Simulation summary

Q: What does rev-vdW-DF2 give for the band of the Si-O stretch of OH bonded to Si (one mode per cell) on fully OH-passivated Si(111) (one group on each first-layer atom) (1.2 nm² cell) (remark: an idealized termination)?
A: The average length of the stretching bonds is 1.688 Å.

Q: What does DFT-PBEsol give for the band of the antisymmetric Si-N stretch of NH bonded to two Si (the higher in wavenumber of 2 such; one mode per cell) at the reacting site after the step N-H* + Si(nPr)Cl3 → N-Si(nPr)Cl2* + HCl on β-Si3N4(0001) surface terminated with 6.0 NH2 and 6.0 NH per nm² (1.5 nm² cell) (remark: the product may have lower forms)?
A: The average length of the stretching bonds is 1.709 Å.